How well do first-principles methods describe LaSI (Pbca)?

Density: calculated: HSE06+D3 5.44 g/cm³; r²SCAN 5.08 g/cm³; r2SCAN+rVV10 5.19 g/cm³ | lab: 5.18 g/cm³ (orthorhombic, X-ray density)